Computed values

Formula  Case  Method  Remark  Result
adsorbed Al cluster of size n = 6 on W(110)  most stable configuration found, no reaction with the surface  GGA-PBEsol  the same calculation in r2SCAN+rVV10 missed its lab check  energy per atom to break the cluster up completely into isolated adatoms on the surface 0.37 eV; ΔE for detaching one adatom to infinite separation on the surface 0.47 eV; per-atom energy with the bulk metal as zero -0.80 eV; per-atom atomisation energy of the adsorbed cluster into gas-phase atoms, leaving the clean slab 4.61 eV; dissociation energy into adsorbed 4-atom and 2-atom clusters 0.49 eV; dissociation energy into adsorbed 3-atom and 3-atom clusters 0.64 eV
gaseous Sn(O2CH)2  name: bis(formato)tin  ωB97M-V//ωB97X-D3(BJ)  not checked against measurements  VIE 9.75 eV; adiabatic ionisation energy 9.29 eV; EA (adiabatic, to the rearranged anion) 0.96 eV; vertical detachment energy (VDE) of the structurally rearranged anion 1.95 eV
HF-induced splitting of Ge(OH)3-OGeH3 (GeO2 model cluster) at its Ge–O bond with H3O⁺ as co-reactant under aqueous conditions  3 additional explicit water molecules, 1 M preassociated etchant, associative pathway  ωB97M-V/SMD//B3LYP-D4  this method missed its lab check  ΔG_RC relative to isolated reactants (T = 25 °C) 20.4 kJ/mol; free energy of activation from the separated reactants to the first transition state at 25 °C (Ge–F bond formation with 2 hydrogen transfers) 37.6 kJ/mol; G_rel of the 1st intermediate (adduct, T = 25 °C, referenced to separated reactants) 6.1 kJ/mol; ΔG(separated reactants → TS2) at 25 °C with 2 H transfers in TS2 16.4 kJ/mol; ΔG of the second intermediate vs. separated reactants (adduct, 25 °C) 1.3 kJ/mol; G(TS3, Ge-O breaking) − ΣG(isolated reactants) at 25 °C 26.4 kJ/mol
amorphous In-Ga-Zn oxide (In:Ga:Zn = 2:2:1)  O atom (bonded to 2 Ga and 1 Zn at 1.85 to 1.94 Å), defect-free, quenched sample 8  LAK on r²SCAN geometries  such values missed their lab check; a learned potential made the glass  ¹⁷O quadrupole coupling C_Q (eQV_zz/h) 5.79 MHz